Within r2SCAN, a-Co0.57Ta0.19B0.24 (remark: a learned potential made the glass) is found to have a volumetric mass density of 10.90 g/cc, an average coordination number of 11.9, a bond length (mean) of 2.473 angstrom and a formation energy relative to the pure elements of -0.0842 eV per atom.

non-crystalline Ge0.29Te0.31S0.4 was studied in r2SCAN+rVV10 (remark: a learned potential made the glass), where its volumetric mass density equals 3.952 g/cc, its modulus of elasticity equals 17.5 GPa, its average coordination number equals 2.58, its bond length (mean) equals 2.403 angstrom and its formation energy relative to the pure elements equals -0.140 eV per atom.

Within r2SCAN, non-crystalline Si–B–C (21 at.% Si, 34 at.% B and 45 at.% C, 2.609 g/cc) (remark: a learned potential made the glass) is found to have a static dielectric constant ε_0 of 11.5.

non-crystalline Sn0.51Zn0.25In0.24O1.63 was studied in r2SCAN (remark: a learned potential made the glass), where its static dielectric constant ε_0 equals 14.7.